r²SCAN+rVV10 gives TaPt2S4 [C2/m, #12] a theoretical band gap of 0.00 eV.
r²SCAN+rVV10 predicts that the (010) surface of IrOsSbTeS2 [P21] (remark: may be polar) has a surface energy of 1.47 J/m².